{"formula": "substitutional chlorine impurity on a host site 4.6 Å below the stepped (211) face of iridium", "xc": "rev-vdW-DF2", "height of Cl relative to the top atomic plane of the clean surface [angstrom]": -4.06, "off-centre displacement of the chlorine atom [angstrom]": 0.54, "nearest-neighbor Cl–Ir distance [angstrom]": 2.35, "q_Bader(Cl) [e]": -0.26, "maximum host-atom displacement [angstrom]": 0.09}